We ran B3LYP-D4/C-PCM on the first intermediate of Ga–P bond scission in Ga(OH)₂(H₂O)-PH₂ (GaP cluster model) by H₃PO₄ in water (3 further explicit waters, etchant at 1 mol/L, a path on which the metal first binds the new group; at this point: with the bond whole and a new group other than water on the metal) and found that its Ga-P distance (bond to the leaving group) is 2.323 Å. We ran B3LYP-D4/C-PCM on the first transition state in the aqueous oxidation of the Ga-P bond of Ga(OH)2(H2O)-PH2 (a cluster model of GaP) by H2O2 with H3O⁺ (3 further explicit waters, etchant at 1 mol/L, its parts already together, multistep oxidation; at this point: P-O forms, O-O breaks and 2 H transfers) and found that its Ga-P distance (bond to the leaving group) is 2.317 Å and its magnitude of the imaginary frequency is 557 cm-1. We ran B3LYP-D4/C-PCM on the intermediate in the aqueous cleavage of the Ga-P bond of Ga(OH)2(H2O)-PH2 (a cluster model of GaP) by water (1 further explicit water, in pure water, hydrolysis; at this point: with the bond whole and no new group other than water on the metal) and found that its Ga-P distance (bond to the leaving group) is 2.451 Å. We ran B3LYP-D4/C-PCM on INT2 for Ga–P bond cleavage in Ga(OH)₂(H₂O)-PH₂ (GaP cluster model) by aqueous HF₂⁻ (3 further explicit waters, etchant at 1 mol/L, a path on which the metal first binds the new group; at this point: with the bond whole and a new group other than water on the metal) and found that its Ga-P distance (bond to the leaving group) is 2.707 Å, its Ga-F distance (new bond) is 1.844 Å and its angle between the new bond and the bond to the leaving group is 84 degrees.